Task: estimate the HSE result for NdRbTe4 [P4/nbm] (remark: 4f levels left out).
Answer: computed band-gap energy 0.81 eV

Q: What does r²SCAN+rVV10 give for Br6Cs2Se [Fm-3m]?
A: The cell volume per atom is 33.8 Å³/atom.

Task: estimate the r²SCAN+D4 result for O3W [P63].
Answer: ΔH_f -2.28 eV atom⁻¹
Experimentally, O3W (P21/c) has a formation enthalpy of -201.45 kcal/mol (298 K, yellow form).

Q: What does rev-vdW-DF2 give for matlockite-type BrFSr [P4/nmm]?
A: The net spin moment is 0.00 μB per atom.

Task: estimate the r²SCAN+rVV10 result for KLiPdS2 [C2/m].
Answer: cell volume per atom 20.6 Å³/atom

Task: estimate the GGA-PBE result for AlCaCsF6 [F-43m].
Answer: cell volume per atom 16.5 Å³/atom

Q: What does GGA-PBE give for PbRh2Y [Fm-3m]?
A: The ΔH_f is -0.52 eV atom⁻¹.

Q: What does r²SCAN give for BBe2N4P [Pmn21]?
A: The cell volume per atom is 7.2 Å³/atom.